{"formula": "pyrochlore Sc₂Ge₂O₇", "xc": "HSE", "calculated lowest direct bandgap [eV]": 5.74}